Calculated properties

Calculations on the reactant complex (RC) of CH₃C(O)OH(g) + cyclo[OSiH₂OSiH₂OSiH₂OSiH₂](g) → CH₃C(O)OSiH₂OSiH₂OSiH₂OSiH₂OH(g) (singlet; second reactant: a molecular model of a siloxane ring of four Si; surface modeled: silica) with PW6B95-D3(BJ)//ωB97X-D3(BJ) (remark: not checked against measurements) yield a relative enthalpy ΔH at 298 K (isolated reactants taken as zero) of -34.9 kJ/mol. Calculations on H2O adsorbed on a full inhibitor layer of bis(dimethylamino)dimethylsilane (bound by SiMe2(NMe2)2 → SiC6H17N2* + ½ H2; 0.7 per nm²) on bare Co(0001) (1.47 nm² cell) with transition-state theory on rev-vdW-DF2//r²SCAN+rVV10 (remark: r2SCAN+rVV10 missed its lab check on layers' densities and losses) yield a molecular desorption activation energy from the local Arrhenius slope at 250 °C of 0.29 eV, a log10 of the molecular desorption rate constant in s⁻¹ at 150 °C of 11.5, a log10 of the molecular desorption rate constant in s⁻¹ at 250 °C of 12.2, a log10 of the molecular desorption rate constant in s⁻¹ at 350 °C of 12.6 and a log10 of the molecular desorption rate constant in s⁻¹ at 450 °C of 12.9. With HSE06 on r²SCAN geometries, we obtain for an In atom (bonded to 4 O; to 5 O without the defect; 2.59 Å from the defect) at an O vacancy holding two H (charge +2; as one H on metal and a hydroxyl; the missing O was bonded to 2 In, 1 Ga and 1 Zn; nearest metals Zn at 2.0 Å, Ga at 2.1 Å, In at 2.6 Å, In at 2.7 Å and Ga at 3.3 Å) in underdense amorphous InGaZnO₄ of density 4.75 g/cm³ (remark: such values missed their lab check, which had only other elements; a learned potential made the glass) a ¹¹⁵In quadrupolar coupling constant C_Q of 418 MHz. Calculations on the reaction O-H* + Hf(MeCp)2Me2 → O-Hf(MeCp)Me2* + MeCpH (Hf(MeCp)2Me2 = dimethylbis(methylcyclopentadienyl)hafnium) at a full inhibitor layer of (dimethylamino)trimethylsilane (bound by SiMe3(NMe2) + H* → SiC3H9* + C2H7N; 2.5 per nm²) on amorphous HfO₂ with 6.7 OH per 100 Å² of surface (cell footprint 1.19 nm²) with ωB97M-V//r²SCAN+rVV10 (remark: not checked against measurements; from a constrained structure, not a true saddle; one patch of a glass that a learned potential made) yield an apparent activation energy relative to the separated reactants of 3.07 eV, an activation barrier from the adsorbed state of 3.96 eV and a shift of the transition-state energy by the inhibitor, inhibited less uninhibited surface, each at its best site of 2.98 eV. With CCSD(T) with measured sublimation enthalpies and rev-vdW-DF2's formation energy of the solid, we obtain for the reaction Ni(PF₃)₄(g) + 2/3 Si₃H₈(g) → NiSi₂(s) + 4 PF₃(g) + 8/3 H₂(g) a reaction enthalpy at 298 K of 0.08 eV. With ωB97M-V//r²SCAN+rVV10, we obtain for the reaction Zr(NMe2)4 → Zr(NMe2)3* + NMe2* (Zr(NMe2)4 = tetrakis(dimethylamido)zirconium) at a full inhibitor layer of (dimethylamino)trimethylsilane (bound by SiMe3(NMe2) + H* → SiC3H9* + C2H7N; 3.0 per nm²), less one molecule per cell, on hydroxylated m-ZrO₂(1̄11) surface (4.5 bridging OH/nm²) (cell footprint 1.33 nm²) (remark: not checked against measurements; from a constrained structure, not a true saddle; other bonds change too) an apparent activation energy relative to the separated reactants of -0.47 eV, an activation barrier from the adsorbed state of 1.01 eV and a shift of the transition-state energy by the inhibitor, inhibited less uninhibited surface, each at its best site of 1.42 eV. Calculations on an In atom (neighbours O at 2.11, 2.21, 2.22, 2.34 and 2.46 Å; H at 1.84 Å; nearest metal In at 3.36 Å; 1.84 Å from the defect) at an O vacancy holding two H (charge 0; as two H on metals; the missing O was bonded to 3 In; nearest metals In at 1.7 Å, In at 2.3 Å, In at 2.3 Å, In at 3.1 Å and In at 3.6 Å) in amorphous In-Ga-Zn oxide (In:Ga:Zn = 10:1:1) with HSE06 on r²SCAN geometries (remark: such values missed their lab check, which had only other elements; a learned potential made the glass; the sign means little, as η is near 1) yield a ¹¹⁵In quadrupolar coupling constant C_Q of -268 MHz and an asymmetry ηQ of the quadrupole coupling tensor of 0.91. Calculations on the reaction CH3CHCHCCH* → CH3CCHCCH* + H* on Al/Ir-terminated IrAl(110) with optB88-vdW//rev-vdW-DF2 (remark: not checked against measurements) yield a ΔE_rxn (species adsorbed separately) of -0.03 eV. With HSE06, we obtain for the point defect Cr_Si in β-Si₃N₄ (charge +1, spin 1/2, about Cs symmetry, nucleus: N with 2 Si at 1.76 to 1.77 Å and 1 Cr at 1.77 Å, 1.77 Å from the atom with the most spin, mean of 3 alike) a PAW-sphere p spin population of the atom of -0.061 electrons. With scalar-relativistic r²SCAN, we obtain for an isolated pair of neutral He and W atoms (lowest electronic state found) a relative energy E_rel of the second-lowest vs. the lowest electronic configuration found at 0.8 Å of 0.07 eV, a relative energy E_rel of the second-lowest vs. the lowest electronic configuration found at 0.9 Å of 0.03 eV, a relative energy E_rel of the second-lowest vs. the lowest electronic configuration found at 1 Å of 0.14 eV, a relative energy E_rel of the second-lowest vs. the lowest electronic configuration found at 1.1 Å of 0.47 eV, a relative energy E_rel of the second-lowest vs. the lowest electronic configuration found at 1.2 Å of 0.57 eV and a relative energy E_rel of the second-lowest vs. the lowest electronic configuration found at 1.3 Å of 0.62 eV. Calculations on RuO₄ on hydroxylated α-Al₂O₃(0001) with 15.3 bridging OH per nm² (coverage 0.73 × 10¹⁴ cm⁻², molecular state) with r²SCAN+rVV10 (remark: the gap nearly closes, so it's sensitive to the cell and method) yield a Q_Bader(adsorbate), net of -0.10 e and an adsorption-induced vacuum level shift of 0.25 eV. With RPBE + Boltzmann transport, we obtain for CsCl-type LuPd (Pm3̄m) (remark: the same calculation in r2SCAN missed its lab check) an EMFP at 295 K (ρλ product / phonon-limited resistivity) of 11.1 nm and a current-weighted electron MFP at 295 K of 11.4 nm. Calculations on aqueous [MoCl4(H2O)2] (octahedral, triplet) with ωB97M-V/SMD//B3LYP-D4 with 12 explicit outer waters yield a summed IAO partial charge of the outer waters of 0.38 e. With scalar-relativistic r²SCAN, we obtain for an isolated pair of neutral Cr and Ga atoms (lowest electronic state found, spin-unrestricted) a S² expectation value at an internuclear distance of 1.2 Å of 3.92, a S² expectation value at an internuclear distance of 1.3 Å of 3.99, a S² expectation value at an internuclear distance of 1.4 Å of 4.07, a S² expectation value at an internuclear distance of 1.5 Å of 4.18, a S² expectation value at an internuclear distance of 1.6 Å of 8.98 and a S² expectation value at an internuclear distance of 1.8 Å of 9.13. Calculations on one Ar atom in densified SiO₂ glass with transition-state theory on r²SCAN+rVV10 (remark: not checked against measurements; the glass is a bond-switching model; uncertain by an order of magnitude or more; a real film may be far more permeable) yield a log10 P (P in mol m⁻¹ s⁻¹ Pa⁻¹, dilute gas, 25 °C, median of 5 cells) of -51.9, a log10 P (P in mol m⁻¹ s⁻¹ Pa⁻¹, dilute gas, 200 °C, median of 5 cells) of -38.0, a log10 P (P in mol m⁻¹ s⁻¹ Pa⁻¹, dilute gas, 400 °C, median of 5 cells) of -31.0 and a log10 P (P in mol m⁻¹ s⁻¹ Pa⁻¹, dilute gas, 900 °C, median of 5 cells) of -23.8. With rev-vdW-DF2//r²SCAN+rVV10, we obtain for the reaction C4H9S* + H2 → BuSH + H* at a full inhibitor layer of butanethiol (bound by BuSH + OH* → C4H9S* + H2O; 3.1 per nm²) on amorphous Ta₂O₅ with 4.7 OH per 100 Å² of surface (cell footprint 1.27 nm²) (remark: r2SCAN+rVV10 missed its lab check on layers' densities and losses; one patch of a glass that a learned potential made; the slab has a lower form) an activation barrier from the adsorbed state of 1.22 eV, an apparent activation energy relative to the separated reactants of 1.18 eV, a reaction energy to the adsorbed products, relative to the separated reactants of 0.79 eV, an E(separated products) − E(separated reactants) of 1.51 eV and an E_des of the gaseous product of 0.72 eV.